DFT results

| compound | symmetry | case | theory | remark | result |
|---|---|---|---|---|---|
| Ge5Si | P3m1 | - | GFN1-xTB (tight binding) | - | atomic volume 23.9 Å³/atom |
| Sb<sub>4</sub>SeTe<sub>5</sub> | - | ultrathin sheet, both in-plane lattice constants changed by +2% | PBE | - | strain energy E<sub>s</sub> 5.637 meV per atom; mean in-plane 2D stress (positive = tensile) 1.407 N/m |
| BaSrHf2O6 | P4/mmm | [110] axis strained uniaxially by -1% | GLLB-SC | - | electron effective mass m* 0.55 m0 |
| monoclinic ZrO2 | P21/c | +1.5% uniaxial strain along [010], other dimensions held | PBEsol | doubtful | orientationally averaged effective hole mass (harmonic average) 2.883 m0 |